Task: estimate the HSEsol result for a sheet of HfPt4S2Se8 in Cm (2 layers) (remark: doubtful).
Answer: ionization energy 5.67 eV

Q: What does hybrid DFT (HSE06) give for the (010) surface of PbCuF4 in C2/m (11.5 Å film) (remark: doubtful: the cells may differ in a second way, such as a distortion that only some of them made, so their differences needn't come from the stated change)?
A: The ionization energy is 8.66 eV.

Q: What does r²SCAN+D3(BJ) give for a 2D sheet of InSbSSe2 in P3m1, no. 156 (1-layer-thick film) (remark: doubtful)?
A: The ionization energy is 5.47 eV.

Task: estimate the HSE12s result for the (001) facet of strontium zinc oxide (Sr2ZnO3) in C2/c, no. 15 (d_slab = 17.7 Å).
Answer: ionization energy 5.60 eV

Q: What does TM give for the SnSi6C(010) surface in Cm, no. 8 (d_slab = 7.3 Å)?
A: The ionization energy is 4.58 eV.

Task: estimate the hybrid DFT (HSE06) result for the (010) facet of copper mercury indium telluride (CuHgInTe3) in Cm, no. 8 (d_slab = 8.9 Å).
Answer: ionization energy 5.25 eV

Task: estimate the HSEsol result for the (010) facet of gold cobalt sulfide (AuCoS2) in P2/c, no. 13 (d_slab = 16.6 Å).
Answer: ionization energy 5.41 eV

Task: estimate the DFT (PBEsol) result for the (010) facet of magnesium cadmium sulfide (MgCdS2) in Pna21, no. 33 (d_slab = 4.1 Å).
Answer: ionization energy 6.42 eV

Q: What does hybrid DFT (HSE06) give for the (010) surface of SrSn2Te3 in C2/m (20.5 Å film)?
A: The ionization energy is 5.08 eV.

Task: estimate the DFT-LDA result for the KHS(11-20) surface in R3m, no. 160 (d_slab = 4.9 Å).
Answer: ionization energy 5.21 eV

Task: estimate the DFT (r2SCAN) result for a (10-10) thin film of rubidium sodium rhodium bromide (Rb2NaRhBr6) (roughly 13 angstroms thick, using the ordered phase's crystallographic axes).
Answer: ionization energy 5.57 eV

Q: What does hybrid DFT (HSE06) give for a 2D sheet of PbAt2 in P63mc, no. 186 (1-layer-thick film)?
A: The ionization energy is 6.32 eV.

Q: What does hybrid DFT (HSE06) give for the (010) surface of Cd5SSe2Te2 in Cm (8.8 Å film)?
A: The ionization energy is 6.06 eV.

Q: What does MVS give for the (001) facet of tin sulfide (SnS) in P4/nmm, no. 129 (d_slab = 5.7 Å)?
A: The ionization energy is 4.81 eV.
When SnS (Pnma) is measured, the ionisation energy is 4.71 eV (single crystal, 300 K, XPS).

Task: estimate the r²SCAN+rVV10 result for a 2D sheet of Sn4SSe7 (remark: doubtful).
Answer: ionization energy 6.31 eV

Q: What does SCAN give for the BaSrCdPBi(110) surface in Cmc21, no. 36 (d_slab = 13.3 Å)?
A: The ionization energy is 2.79 eV.

Q: What does hybrid DFT (HSE06) give for a sheet of MnSnS4?
A: The ionization energy is 6.85 eV.

Q: What does DFT (r2SCAN) give for the (11-20) surface of MgZn2SSe2 in P3m1 (6.0 Å film)?
A: The ionization energy is 6.08 eV.

Task: estimate the DFT (PBEsol) result for the (001) facet of zirconium tantalum oxide (ZrTaO4) in P21/c, no. 14 (d_slab = 10.5 Å).
Answer: ionization energy 3.89 eV

Q: What does DFT (r2SCAN) give for the (100) facet of magnesium cadmium mercury sulfide (MgCd2Hg2S5) in Imm2, no. 44 (d_slab = 4.1 Å)?
A: The ionization energy is 5.95 eV.

Q: What does rev-vdW-DF2 give for the (10-11) facet of magnesium copper selenide (MgCu2Se2) in R-3m, no. 166 (d_slab = 10.0 Å)?
A: The ionization energy is 4.99 eV.

Q: What does DFT (r2SCAN) give for the (100) facet of zirconium tin oxide (ZrSnO4) in I-4m2, no. 119 (d_slab = 7.9 Å)?
A: The ionization energy is 7.20 eV.

Task: estimate the WC result for the (11-20) surface of Cd2Zn2S3Te in R3m (8.1 Å film).
Answer: ionization energy 5.53 eV

Task: estimate the OFR2 result for the (110) facet of silver chloride (AgCl) in P42/mnm, no. 136 (d_slab = 17.5 Å) (remark: doubtful: the cells may differ in a second way, such as a distortion that only some of them made, so their differences needn't come from the stated change).
Answer: ionization energy 6.25 eV
As measured, AgCl (Fm-3m) has an ionisation energy of 7.55 eV (UPS).